First-principles data

Within revTPSS, a sheet of ordered In0.75Ga0.25Se0.75Te0.25 (remark: doubtful) is found to have an electron affinity χ of 4.0 eV.

a rock-salt PbSe(001) slab [#225] (film thickness 15.4 Å) was studied in r2SCAN, where its electron affinity χ equals 3.6 eV. Experiment gives PbSe (Fm-3m) an electron affinity of 4.2 eV.

Within PBEsol, a sheet of MoS2 is found to have an electron affinity χ of 4.4 eV.

The (100) surface of ZrO2 [P42/nmc] (9.0 Å film) was studied in PBEsol, where its electron affinity χ equals 2.1 eV. In the lab, ZrO2 (phase not stated) shows an electron affinity of 2.07 eV.

Within RPBE+D3, a sheet of BiSbSe3 [#160] (1 monolayer) (remark: doubtful) is found to have an electron affinity χ of 4.8 eV.

a CuPt-ordered In0.5Al0.5P(11-20) slab (film thickness 8.1 Å) was studied in HSE06@PBE, where its electron affinity χ equals 3.8 eV.

Within PBEsol, an ordered Sc0.75In0.25N(110) slab [#123] (film thickness 11.3 Å) is found to have an electron affinity χ of 3.1 eV.

The (100) surface of Al2SeS [Pmn21] (3.7 Å film) was studied in PBE, where its electron affinity χ equals 3.4 eV.

Within PBEsol, a Sc3C2F(11-20) slab [#164] (film thickness 8.3 Å) is found to have an electron affinity χ of 3.0 eV.

a Na3Cl2Br(11-20) slab [#187] (film thickness 8.0 Å) was studied in LAK, where its electron affinity χ equals 2.1 eV.

Within HSE06@PBE, the (10-10) surface of Cs2ZrF6 [P-3m1] (10.7 Å film) is found to have an electron affinity χ of 0.5 eV.

a B4 MgSe(11-20) slab (film thickness 8.4 Å) was studied in LDA, where its electron affinity χ equals 3.8 eV.

A sheet of Bi2Sb2SeTe5 [Cm] (1 layer) was studied in LDA (remark: doubtful), where its electron affinity χ equals 4.5 eV.

Within PBEsol, an ordered Hg0.5Zn0.5Te(11-20) slab [#160] (film thickness 4.4 Å) is found to have an electron affinity χ of 3.5 eV.

A sheet of ordered MoS1.5Se0.5 [#8] (1 monolayer) was studied in vdW-DF (remark: doubtful), where its electron affinity χ equals 4.1 eV.

Within r2SCAN+D3(BJ), a sheet of ε-GaTe (N = 3 layers) is found to have an electron affinity χ of 3.9 eV.